Calculated properties

crystal	symmetry	expt.	method	remark	result
MgGaSbTe	P3m1	-	r2SCAN+rVV10	-	net spin moment 0.00 μ_B/atom
thallium zinc chloride (Tl2ZnCl4)	I-42m	-	an optimally tuned hybrid (PBE-based)	-	SR exact-exchange weight from optimal tuning 40.6 %; quadratic spread of the Wannier function used to tune the functional 2.86 Å²
barium magnesium antimonide (BaMg5Sb4)	Pmmn	-	r²SCAN	-	net spin moment 0.00 μ_B/atom
B3PS3	C2221	-	r²SCAN	-	formation enthalpy -0.41 eV per atom
Sr2BC2N2(CN)	Cm	-	HSE	-	calculated electronic band gap 2.22 eV
weberite-type Na2NiAlF7	-	saturation moment per atom = 0.00755 μB (spontaneous moment, extrapolated to 0 K, magnetisation)	r2SCAN+U	-	net spin moment 0.00 μ_B/atom
silver bismuth telluride (AgBiTe2)	P3m1	-	r2SCAN+rVV10	-	formation enthalpy -0.17 eV per atom
strontium aluminum fluoride (SrAlF5)	P21/m	-	r²SCAN	-	formation enthalpy -4.01 eV per atom
lithium platinum fluoride (Li2PtF6)	P-31m	-	r2SCAN+rVV10	-	net spin moment 0.00 μ_B/atom
lutetium ruthenium silicide (LuRuSi)	Pnma	-	GGA-PBE	-	formation enthalpy -0.83 eV per atom
copper palladium oxide (Cu3Pd4O8)	Immm	-	r²SCAN	-	highest magnetic moment on any atom 0.62 Bohr magnetons; μ_0M_s 0.06 T; abs(P(EF)) 74 %; energy of the lowest non-ferromagnetic order relative to the ferromagnetic state 11 meV per magnetic atom
UAlSi	P6/mmm	-	GGA-PBE	-	average volume per atom 19.7 Å³/atom
titanium copper arsenide (Ti5Cu3As6)	P-3m1	-	r²SCAN	-	average volume per atom 16.5 Å³/atom
cubic perovskite NaOsO3	-	NaOsO3 (GdFeO3 type perovskite, Pnma): Néel temperature = 410 K (coincides with metal-insulator transition)	r2SCAN linear response, Monte Carlo	-	Néel temperature from linear-response theory 765 K
scandium osmium silicide (ScOsSi)	P-62m	-	GGA-PBE	-	calculated electronic band gap 0.00 eV
U5ON3	P21/m	-	r²SCAN	the magnetic order is undecided	net spin moment 0.00 μ_B/atom
Ti-Nb compound Ti2Nb3	C2/m	-	GGA-PBE	-	average volume per atom 17.7 Å³/atom
Mn2Fe2GeN5	C2	-	r²SCAN	-	highest magnetic moment on any atom 3.23 Bohr magnetons; μ_0M_s 0.00 T; abs(P(EF)) 0.0 %
lithium manganese gallium oxide (Li3Mn2Ga3O8)	Pm	-	r2SCAN+U	-	density ρ 4.31 g/cm^3; E_hull (compound itself excluded from the hull) 43 meV per atom
KMnSb	P4/nmm	-	r²SCAN	-	calculated electronic band gap 1.27 eV
strontium oxide (SrO)	P63/mmc	SrO (Fm-3m): cohesive energy = 5.2 eV per atom (atomization enthalpy at 298 K, from measured heats, thermochemical cycle); SrO (cubic, Fm-3m): density = 5.1 g/cm³ (298 K)	r²SCAN	-	density ρ 5.09 g/cm^3; E_hull (compound itself excluded from the hull) 91 meV per atom; atomisation energy per atom 5.20 eV per atom
lithium copper oxide (LiCuO)	I4/mmm	-	G₀W₀@r2SCAN, before the exciton	-	calculated fundamental gap from G0W0 without electron–hole interaction 1.84 eV
Be2GaPTe2	P63mc	-	r²SCAN	-	average volume per atom 21.8 Å³/atom
N2S4O2	P-1	-	r2SCAN+D4	-	net spin moment 0.00 μ_B/atom